{"formula": "Al₄In₃GaN₈", "sg": "Cm", "xc": "HSE", "remark": "doubtful: it includes the strain energy of another functional's geometry", "alloy formation enthalpy from the P3m1 parent compounds AlGaN₂ and AlInN₂ [meV per atom]": 10.20}